Calculated properties

Task: estimate the DFT-r2SCAN result for trigonal ordered In0.25Al0.75Sb in P3m1 (remark: without LO-TO splitting).
Answer: highest zone-center phonon 325 cm⁻¹

Q: What does HISS give for tetragonal CaPdRuSi2 in I-4m2 (remark: without LO-TO splitting)?
A: The highest zone-center phonon is 420 cm⁻¹.

Q: What does DFT-PBEsol give for ZnCrF6 in R-3 (-2.4% uniaxial strain along [0001]) (remark: without LO-TO splitting)?
A: The highest zone-center phonon is 632 cm⁻¹.

Task: estimate the DFT-r2SCAN result for rhombohedral Al7P2As3Sb2 in R3m ((10-10) in-plane biaxial strain of -1.5%) (remark: without LO-TO splitting).
Answer: highest zone-center phonon 462 cm⁻¹

Task: estimate the DFT-PBEsol result for rhombohedral LaPdAg2 in R3m (lattice fixed to that of LaPdCu2) (remark: without LO-TO splitting).
Answer: highest zone-center phonon 253 cm⁻¹

Q: What does PET-OMat-S (machine-learned potential) give for VSb2 in I4/mcm (-3% biaxial strain in the (110) plane) (remark: without LO-TO splitting)?
A: The highest zone-center phonon is 280 cm⁻¹.

Q: What does SevenNet-l3i5 (machine-learned potential) give for In5NP3As in Imm2 (-1% uniaxial strain along [100]) (remark: without LO-TO splitting)?
A: The highest zone-center phonon is 391 cm⁻¹.

Q: What does DFT-PBEsol give for monoclinic Ba4PO in P2/m (remark: without LO-TO splitting)?
A: The highest zone-center phonon is 244 cm⁻¹.